Simulation summary

Compound & System & Theory & Remark & ⁶⁷Zn NMR quadrupolar coupling parameter C_Q [MHz] & η$_Q$ \\
\hline
amorphous InGaZnO4 (cooled at 3 K/ps) & Zn atom (with a share of the trapped electrons; neighbours O at 1.93, 2.05 and 2.20 Å; nearest metal Ga at 2.39 Å; 4.01 Å from the defect) at interstitial H (charge -1; as a hydroxyl; nearest metals Ga at 2.4 Å, Zn at 2.5 Å, Zn at 2.6 Å, In at 2.7 Å and In at 2.8 Å) & r2SCAN & such values missed their lab check; a learned potential made the glass; metals trap two of the electrons, and in HSE06 such forms are almost never as stable as charge +1; includes a lasting rearrangement of the glass & -25.0 & 0.78 \\